DFT results

| crystal | space group | method | heat of formation [eV per atom] |
|---|---|---|---|
| MgSi3Y | Cmcm | DFT (r2SCAN) | -0.33 |
| VMoMnFeAl | R3m | DFT (r2SCAN) | -0.16 |
| MnPd4Zn | C2/m | DFT (r2SCAN) | -0.44 |
| Chevrel phase MgMo6S8 | - | DFT (r2SCAN) | -0.89 |
| PtSe5V | Cmcm | r2SCAN+rVV10 | -0.46 |
| CoCu6S8Sn | F-43m | DFT (r2SCAN) | -0.38 |
| H3K2O8PSe | Pc | DFT (r2SCAN) | -1.61 |
| Ca3Ce2TiAs6 | C2/m | DFT (r2SCAN) | -1.37 |